{"compound": "a 6-atom Ta cluster on W(110)", "system": "unreacted with the surface", "method": "DFT (PBEsol)", "remark": "the same calculation in r2SCAN+rVV10 missed its lab check", "energy of the heaped or upright form less the flat-lying form [eV]": 1.33}
{"compound": "Bi single atom on pristine 1H-phase NbS2 monolayer, free-standing", "method": "rev-vdW-DF2", "remark": "not checked against measurements", "barrier to pass through the sheet from where it lands [eV]": 5.19}
{"compound": "amorphous SiO2 with 4.1 Si-CH3 per nm²", "system": "etch step (*O)3Si(CH3) + HF(g) + HF(g) → (*O)3SiF + CH4(g) + HF(g) (HF replacing CH3, with a second HF as the proton's relay), at the Si that starts bonded to O at 1.62, O at 1.64, O at 1.67 and C at 1.85 Å, whose 1.85 Å bond breaks, 1.45 nm² cell", "method": "r2SCAN+rVV10", "remark": "this method missed its lab check on barriers; may include the release of crowding strain; one patch of a glass that a learned potential made; one site of one small amorphous model", "activation barrier (from the adsorbed state) [eV]": 2.23, "transition-state energy (relative to the separated reactants) [eV]": 1.29, "reverse barrier (from the adsorbed products) [eV]": 3.43}
{"compound": "C at the Rh(111)/Ti(0001) coincidence interface", "system": "Γ = 1/1.00 atoms/nm², 16:13 interface supercell, twisted by 13.9°, Ti lattice strained 1.6% and 1.6%", "method": "DFT (r2SCAN)", "remark": "not checked against measurements; an idealized interface, with no sites tried inside the Ti; a lower structure may exist", "segregation energy from an interstitial site in bulk Rh (negative if bound) (most stable site) [eV]": -0.62}
{"compound": "α-aluminium oxide", "system": "tungsten atom occupying an aluminum lattice site (W_Al), +3 charge state, 1 × 10²⁰ defects per cm³, excluding phonon scattering by free carriers", "method": "HSE06 (partly with r2SCAN force constants) + T-matrix and Boltzmann transport", "remark": "the same calculation in r2SCAN missed its lab check on dopants that give free carriers", "mean phonon-defect scattering rate from the mass change alone (2 THz) [ns⁻¹]": 4.4, "mean phonon-defect scattering rate from the mass change alone (3 THz) [ns⁻¹]": 73, "mean phonon-defect scattering rate from the mass change alone (4 THz) [ns⁻¹]": 550, "mean phonon-defect scattering rate from the mass change alone (6 THz) [ns⁻¹]": 83, "mean phonon-defect scattering rate from the mass change alone (8 THz) [ns⁻¹]": 68, "mean phonon-defect scattering rate from the mass change alone (12 THz) [ns⁻¹]": 42}
{"compound": "diamond cubic elemental silicon", "system": "defect pair of substitutional gallium and substitutional zinc (Ga_Si–Zn_Si), charge 0, spin 1/2, about Cs symmetry, nucleus: Si with 3 Si at 2.32 to 2.36 Å and 1 Zn at 2.39 Å, with the most spin, mean of 2 alike", "method": "PBEsol on HSE06 geometries", "remark": "probably depends on the cell's size", "net spin on the atom (in its Voronoi cell) [electrons]": 0.084}
{"compound": "amorphous Ga-Zn oxide (Ga:Zn = 1:2)", "system": "O atom (bonded to 1 Ga and 2 Zn at 1.78 to 1.96 Å), defect-free, quenched sample 2", "method": "LAK on r2SCAN geometries", "remark": "such values missed their lab check; a learned potential made the glass", "quadrupole coupling C_Q of ¹⁷O [MHz]": 5.21}
{"compound": "OH⁻ attack in water that cleaves the Ge–O bond of Ge(OH)3-OSi(OH)3 (a molecular model of SiGe oxide)", "system": "with 3 extra explicit water molecules and 1 M etchant, via an associative route", "method": "B3LYP-D4/C-PCM", "remark": "this method missed its lab check", "Gibbs energy rise at 25 °C (between the two points that set ωB97M-V's barrier) [kJ/mol]": 25.9}